Within diffusion Monte Carlo on cohesion (with LDA's fixed nodes), tetragonal BaBe₂N₂ in I4/mcm, #140 is found to have a DMC cohesive energy of 4.76 eV atom⁻¹. monoclinic Bi₂CoSnO₆ in P2₁/c, #14 was studied in HSE06+D3, where its formation energy from the elements equals -1.41 eV atom⁻¹. Within PBEsol, hexagonal Cr₂CAs in P6₃/mmc, #194 is found to have a cell volume per atom of 10.9 Å³ per atom. monoclinic Mg₃Al₃N₅ in P2₁/c, #14 was studied in HSE06, where its formation energy from the elements equals -1.16 eV atom⁻¹. tetragonal Zn₂Os₂O₇ in I4₁22, #98 was studied in r²SCAN, where its bulk modulus equals 164 GPa. tetragonal Th₃OsH₄O₄ in P4/mmm, #123 was studied in HSE06, where its calculated band gap E_g equals 0.00 eV. Within r2SCAN+rVV10, monoclinic Cu₃As₂ in C2/m, #12 is found to have a cell volume per atom of 15.8 Å³ per atom. Within r²SCAN, monoclinic Ba₁₀Ni₅O₁₇ in C2/m, #12 is found to have an occupied O p-band center of -2.54 eV. Within r²SCAN, Ba3Sn3N4 in P4/nmm is found to have a formation energy from the elements of -0.31 eV atom⁻¹. KSbTeSe in P21/m was studied in G₀W₀@r2SCAN (with r2SCAN's spin-orbit coupling added), where its calculated G0W0+SOC direct band gap equals 0.59 eV and its calculated E_g,dir − E_g (G0W0+SOC) equals 0.01 eV. Ge2C in P-1 was studied in r²SCAN, where its cell volume per atom equals 19.4 Å³ per atom. Within r²SCAN, Fe5GeSi4 in P212121 (remark: the magnetic order is undecided) is found to have a maximum local magnetic moment of 1.65 μ_B, a μ_0M_s of 0.00 T, a spin polarization ratio at the Fermi energy (absolute value) of 0.00 % and a magnetic energy difference ΔE = E_other − E_FM (lowest-energy other order) of -5 meV per magnetic atom. orthorhombic AgZn₂InSe₄ in Pmn2₁, #31 was studied in r2SCAN+rVV10, where its magnetization M equals 0.00 μB per atom. A (001)-oriented surface of tetragonal Mn₂CuZn in P4mm, #99 was studied in r²SCAN, where its surface energy per unit area equals 1.69 J/m². Within r²SCAN, monoclinic Sr₂Ge₃O₈ in C2/m, #12 is found to have a formation energy from the elements of -2.31 eV atom⁻¹. Within HSE06, triclinic BeB₂O₄ in P1̄, #2 is found to have a calculated E_g (direct) of 9.53 eV.